Crystal, Space group, Method, net magnetization [Bohr magnetons per atom]
MgHg₂CdTe₄, I-42m, r2SCAN+rVV10, 0.00
SiI₂, Pnma, r2SCAN+rVV10, 0.00
Y2Ni, P3m1, r²SCAN, 0.21
CoCrO₃, R-3, r2SCAN+U, 0.00